First-principles data

r2SCAN gives monoclinic La2Cu(SeO3)4 (P2_1/c) a rms displacement at 298 K (Se, a) of 0.101 Å, a rms displacement at 298 K (Se, b) of 0.132 Å, a rms displacement at 298 K (Se, c) of 0.091 Å, a rms displacement at 298 K (O, a) of 0.150 Å, a rms displacement at 298 K (O, b) of 0.157 Å and a rms displacement at 298 K (O, c) of 0.106 Å.